[LAK on r2SCAN geometries] reduced-density amorphous InGaZnO₄ (ρ = 4.75 g cm⁻³), O atom (bonded to 1 In and 2 Zn; 3.46 Å from the defect) at interstitial H (charge +1; as a hydroxyl; nearest metals In at 2.7 Å, In at 2.8 Å, Zn at 2.9 Å, In at 3.2 Å and In at 3.6 Å) (remark: such values missed their lab check; a learned potential made the glass; includes a lasting rearrangement of the glass): ¹⁷O NMR quadrupolar coupling parameter C_Q = 5.28 MHz